Calculated properties

Mg3Pd2CuIn3 (P-62m, hexagonal) was studied in DFT (r2SCAN), where its wavelength (dip in reflectance) equals 560 nm and its reflectance (dip in reflectance) equals 59 %. LiTlYBr5 (C2/c, monoclinic) was studied in r2SCAN+rVV10, where its formation energy equals -1.72 eV/atom. RuPd2Pt2 (R-3m) was studied in DFT (r2SCAN), where its elastic constant (C11) equals 372 GPa, its elastic constant (C12) equals 195 GPa, its elastic constant (C13) equals 164 GPa, its elastic constant (C33) equals 380 GPa, its elastic constant (C44) equals 56.2 GPa and its elastic constant (C14) equals 15.0 GPa. C14H18Cl2N2 (C2, monoclinic) was studied in r2SCAN+rVV10, where its formation energy equals -0.19 eV/atom. Within r2SCAN+U, Mg6ZnMnO8 (P4/mmm, tetragonal) is found to have a volume of 9.6 Å³/atom. Within r2SCAN+rVV10, Pu2OBr3 (C2/m) is found to have a formation energy of -2.36 eV/atom. Within DFT (r2SCAN), Mg2HfZr (P4mm) is found to have a theoretical band gap with spin-orbit coupling of 0.00 eV. Within DFT (r2SCAN), the Mössbauer signal from 193Ir nuclei in Ba4Ti2IrO10 (Cmce, orthorhombic) is found to have an isomer shift against Ir metal (Ir) of -0.62 mm/s. Within DFT (r2SCAN), V5Ru6Pd (Immm, orthorhombic) is found to have a formation energy of -0.25 eV/atom. Within DFT (r2SCAN), HfTi4In (Cmmm, orthorhombic) is found to have a states at the Fermi level of 0.91 per eV per atom. Cs2U3TaO12 (C2/m, monoclinic) was studied in r2SCAN+U, where its field gradient Vzz (Cs) equals 0.54 ×10²¹ V/m², its field gradient's asymmetry (Cs) equals 0.41, its quadrupole coupling size (Cs) equals 0.045 MHz, its highest NQR line (Cs) equals 0.009 MHz, its field gradient Vzz (Ta) equals -3.66 ×10²¹ V/m² and its field gradient's asymmetry (Ta) equals 0.77. Ba3InO (Pm-3m) was studied in r2SCAN+rVV10, where its formation energy equals -1.44 eV/atom.